Within RPBE//r²SCAN+rVV10, the etch step (*O)2SiF2 + CF4(g) → (*O)SiF3 + *OCF3 (CF4 breaking the Si-O back bond; once the site has reacted with 1 HF) on α-cristobalite SiO$_2$(101) surface with a coverage of 4.9 F/nm² (A$_{cell}$ = 1.63 nm²) (remark: r2SCAN+rVV10 missed its lab check on barriers) is found to have an E(TS) − E(adsorbed reactants) of 3.63 eV, a ΔE$_{TS}$ vs. isolated reactants of 3.85 eV, a backward barrier of 2.37 eV and an effective barrier (largest energy rise from an earlier to a later state along the pathway) of 3.85 eV. Within r²SCAN+rVV10, the reaction SiH3* → SiH* + H2(g) (elimination from an adsorbed fragment; the group's H leaves with one of its own H atoms) at two bonded surface atoms (Si-SiH3 and Si-H) on otherwise H-covered Si(110) (1.25 nm² cell) (remark: not checked against measurements; the saddle covers only part of the step) is found to have a forward reaction barrier, E$_a$,fwd of 2.08 eV and an overall barrier height, largest energy difference between any state and a later, higher one, counting desorption of 2.18 eV.